First-principles data

gaseous Ni(OH)2, name: dihydroxonickel by G0W0@ωB97X-D3(BJ)//ωB97X-D3(BJ) (remark: not checked against measurements) -> negative of the energy of occupied level 13 relative to vacuum, counted from the highest, degenerate levels grouped 17.5 eV, negative of the energy of occupied level 14 relative to vacuum, counted from the highest, degenerate levels grouped 17.8 eV, negative of the energy of occupied level 15 relative to vacuum, counted from the highest, degenerate levels grouped 30.1 eV
gaseous WF5(NEt2), name: (diethylamido)pentafluorotungsten by G0W0@ωB97X-D3(BJ)//ωB97X-D3(BJ) (remark: not checked against measurements) -> negative of the energy of occupied level 13 relative to vacuum, counted from the highest, degenerate levels grouped 15.5 eV, negative of the energy of occupied level 14 relative to vacuum, counted from the highest, degenerate levels grouped 15.8 eV, negative of the energy of occupied level 15 relative to vacuum, counted from the highest, degenerate levels grouped 16.3 eV, negative of the energy of occupied level 16 relative to vacuum, counted from the highest, degenerate levels grouped 16.8 eV, negative of the energy of occupied level 17 relative to vacuum, counted from the highest, degenerate levels grouped 17.2 eV, negative of the energy of occupied level 18 relative to vacuum, counted from the highest, degenerate levels grouped 17.5 eV
gaseous NiCl2(NH3), name: amminedichloronickel by G0W0@ωB97X-D3(BJ)//ωB97X-D3(BJ) (remark: not checked against measurements) -> negative of the energy of occupied level 13 relative to vacuum, counted from the highest, degenerate levels grouped 13.1 eV, negative of the energy of occupied level 14 relative to vacuum, counted from the highest, degenerate levels grouped 13.3 eV, negative of the energy of occupied level 15 relative to vacuum, counted from the highest, degenerate levels grouped 13.3 eV, negative of the energy of occupied level 16 relative to vacuum, counted from the highest, degenerate levels grouped 14.0 eV, negative of the energy of occupied level 17 relative to vacuum, counted from the highest, degenerate levels grouped 14.6 eV, negative of the energy of occupied level 18 relative to vacuum, counted from the highest, degenerate levels grouped 14.8 eV
gaseous Mo(NtBu)(OH), name: (tert-butylimido)(hydroxo)molybdenum by G0W0@ωB97X-D3(BJ)//ωB97X-D3(BJ) (remark: not checked against measurements) -> negative of the energy of occupied level 13 relative to vacuum, counted from the highest, degenerate levels grouped 15.2 eV, negative of the energy of occupied level 14 relative to vacuum, counted from the highest, degenerate levels grouped 16.5 eV, negative of the energy of occupied level 15 relative to vacuum, counted from the highest, degenerate levels grouped 17.8 eV, negative of the energy of occupied level 16 relative to vacuum, counted from the highest, degenerate levels grouped 17.9 eV, negative of the energy of occupied level 17 relative to vacuum, counted from the highest, degenerate levels grouped 22.3 eV, negative of the energy of occupied level 18 relative to vacuum, counted from the highest, degenerate levels grouped 22.7 eV
gaseous WCp(CO)2(NO), name: dicarbonyl(cyclopentadienyl)(nitrosyl)tungsten by G0W0@ωB97X-D3(BJ)//ωB97X-D3(BJ) (remark: not checked against measurements) -> negative of the energy of occupied level 13 relative to vacuum, counted from the highest, degenerate levels grouped 18.3 eV, negative of the energy of occupied level 14 relative to vacuum, counted from the highest, degenerate levels grouped 18.3 eV, negative of the energy of occupied level 15 relative to vacuum, counted from the highest, degenerate levels grouped 18.5 eV, negative of the energy of occupied level 16 relative to vacuum, counted from the highest, degenerate levels grouped 18.8 eV, negative of the energy of occupied level 17 relative to vacuum, counted from the highest, degenerate levels grouped 18.8 eV, negative of the energy of occupied level 18 relative to vacuum, counted from the highest, degenerate levels grouped 21.1 eV
gaseous Si(SiCl3), name: (trichlorosilyl)silicon by G0W0@ωB97X-D3(BJ)//ωB97X-D3(BJ) (remark: not checked against measurements) -> negative of the energy of occupied level 13 relative to vacuum, counted from the highest, degenerate levels grouped 18.0 eV, negative of the energy of occupied level 14 relative to vacuum, counted from the highest, degenerate levels grouped 18.1 eV, negative of the energy of occupied level 15 relative to vacuum, counted from the highest, degenerate levels grouped 25.6 eV, negative of the energy of occupied level 16 relative to vacuum, counted from the highest, degenerate levels grouped 26.5 eV
gaseous Sn(OtBu), name: (tert-butoxo)tin by G0W0@ωB97X-D3(BJ)//ωB97X-D3(BJ) (remark: not checked against measurements) -> negative of the energy of occupied level 13 relative to vacuum, counted from the highest, degenerate levels grouped 16.0 eV, negative of the energy of occupied level 14 relative to vacuum, counted from the highest, degenerate levels grouped 18.3 eV, negative of the energy of occupied level 15 relative to vacuum, counted from the highest, degenerate levels grouped 22.4 eV, negative of the energy of occupied level 16 relative to vacuum, counted from the highest, degenerate levels grouped 24.6 eV, negative of the energy of occupied level 17 relative to vacuum, counted from the highest, degenerate levels grouped 29.7 eV
gaseous Re(O)Me, name: methyloxorhenium by G0W0@ωB97X-D3(BJ)//ωB97X-D3(BJ) (remark: not checked against measurements) -> negative of the energy of occupied level 13 relative to vacuum, counted from the highest, degenerate levels grouped 22.6 eV, negative of the energy of occupied level 14 relative to vacuum, counted from the highest, degenerate levels grouped 28.7 eV
gaseous Si(vinyl)F2, name: difluoro(vinyl)silicon by G0W0@ωB97X-D3(BJ)//ωB97X-D3(BJ) (remark: not checked against measurements) -> negative of the energy of occupied level 13 relative to vacuum, counted from the highest, degenerate levels grouped 20.2 eV, negative of the energy of occupied level 14 relative to vacuum, counted from the highest, degenerate levels grouped 25.0 eV, negative of the energy of occupied level 15 relative to vacuum, counted from the highest, degenerate levels grouped 37.1 eV, negative of the energy of occupied level 16 relative to vacuum, counted from the highest, degenerate levels grouped 37.6 eV
gaseous Co(vtms)(CO)(NO), name: carbonyl(nitrosyl)(vinyltrimethylsilane)cobalt by G0W0@ωB97X-D3(BJ)//ωB97X-D3(BJ) (remark: not checked against measurements; spin-contaminated) -> negative of the energy of occupied level 13 relative to vacuum, counted from the highest, degenerate levels grouped 11.5 eV, negative of the energy of occupied level 14 relative to vacuum, counted from the highest, degenerate levels grouped 13.7 eV, negative of the energy of occupied level 15 relative to vacuum, counted from the highest, degenerate levels grouped 13.9 eV, negative of the energy of occupied level 16 relative to vacuum, counted from the highest, degenerate levels grouped 13.9 eV, negative of the energy of occupied level 17 relative to vacuum, counted from the highest, degenerate levels grouped 14.3 eV, negative of the energy of occupied level 18 relative to vacuum, counted from the highest, degenerate levels grouped 14.7 eV
gaseous Hf(MeCp)2, name: bis(methylcyclopentadienyl)hafnium by G0W0@ωB97X-D3(BJ)//ωB97X-D3(BJ) (remark: not checked against measurements; a ground state's spin is unsure) -> negative of the energy of occupied level 13 relative to vacuum, counted from the highest, degenerate levels grouped 14.5 eV, negative of the energy of occupied level 14 relative to vacuum, counted from the highest, degenerate levels grouped 14.5 eV, negative of the energy of occupied level 15 relative to vacuum, counted from the highest, degenerate levels grouped 16.6 eV, negative of the energy of occupied level 16 relative to vacuum, counted from the highest, degenerate levels grouped 17.5 eV, negative of the energy of occupied level 17 relative to vacuum, counted from the highest, degenerate levels grouped 17.9 eV, negative of the energy of occupied level 18 relative to vacuum, counted from the highest, degenerate levels grouped 21.2 eV
gaseous Mn(CF3)(CO)4, name: tetracarbonyl(trifluoromethyl)manganese by G0W0@ωB97X-D3(BJ)//ωB97X-D3(BJ) (remark: not checked against measurements) -> negative of the energy of occupied level 13 relative to vacuum, counted from the highest, degenerate levels grouped 18.4 eV, negative of the energy of occupied level 14 relative to vacuum, counted from the highest, degenerate levels grouped 19.2 eV, negative of the energy of occupied level 15 relative to vacuum, counted from the highest, degenerate levels grouped 19.4 eV, negative of the energy of occupied level 16 relative to vacuum, counted from the highest, degenerate levels grouped 19.7 eV, negative of the energy of occupied level 17 relative to vacuum, counted from the highest, degenerate levels grouped 20.3 eV, negative of the energy of occupied level 18 relative to vacuum, counted from the highest, degenerate levels grouped 22.5 eV
gaseous IrOBr4, name: tetrabromooxoiridium by G0W0@ωB97X-D3(BJ)//ωB97X-D3(BJ) (remark: not checked against measurements) -> negative of the energy of occupied level 13 relative to vacuum, counted from the highest, degenerate levels grouped 14.2 eV, negative of the energy of occupied level 14 relative to vacuum, counted from the highest, degenerate levels grouped 14.4 eV, negative of the energy of occupied level 15 relative to vacuum, counted from the highest, degenerate levels grouped 15.0 eV, negative of the energy of occupied level 16 relative to vacuum, counted from the highest, degenerate levels grouped 15.2 eV, negative of the energy of occupied level 17 relative to vacuum, counted from the highest, degenerate levels grouped 16.1 eV, negative of the energy of occupied level 18 relative to vacuum, counted from the highest, degenerate levels grouped 16.3 eV
gaseous Nb(iPr)Cl4, name: tetrachloro(isopropyl)niobium by G0W0@ωB97X-D3(BJ)//ωB97X-D3(BJ) (remark: not checked against measurements) -> negative of the energy of occupied level 13 relative to vacuum, counted from the highest, degenerate levels grouped 14.8 eV, negative of the energy of occupied level 14 relative to vacuum, counted from the highest, degenerate levels grouped 15.6 eV, negative of the energy of occupied level 15 relative to vacuum, counted from the highest, degenerate levels grouped 16.2 eV, negative of the energy of occupied level 16 relative to vacuum, counted from the highest, degenerate levels grouped 19.6 eV, negative of the energy of occupied level 17 relative to vacuum, counted from the highest, degenerate levels grouped 22.9 eV, negative of the energy of occupied level 18 relative to vacuum, counted from the highest, degenerate levels grouped 24.5 eV
gaseous Co(EtCp)(OH), name: (ethylcyclopentadienyl)(hydroxo)cobalt by G0W0@ωB97X-D3(BJ)//ωB97X-D3(BJ) (remark: not checked against measurements) -> negative of the energy of occupied level 13 relative to vacuum, counted from the highest, degenerate levels grouped 12.4 eV, negative of the energy of occupied level 14 relative to vacuum, counted from the highest, degenerate levels grouped 12.4 eV, negative of the energy of occupied level 15 relative to vacuum, counted from the highest, degenerate levels grouped 12.7 eV, negative of the energy of occupied level 16 relative to vacuum, counted from the highest, degenerate levels grouped 13.0 eV, negative of the energy of occupied level 17 relative to vacuum, counted from the highest, degenerate levels grouped 13.0 eV, negative of the energy of occupied level 18 relative to vacuum, counted from the highest, degenerate levels grouped 13.0 eV